Calculated properties

Task: estimate the PBEsol result for the band of the O-H stretch of OH bonded to two Al (the higher in wavenumber of 2 such; 3 modes per cell) at the reacting site before the step O-H* + SiCl4 → O-SiCl3* + HCl on hydroxylated α-Al2O3(0001) surface with 15.3 bridging OH groups per nm² (supercell cross-section 1.4 nm²) (remark: not checked against measurements).
Answer: out-of-plane IR intensity per cell 35 km/mol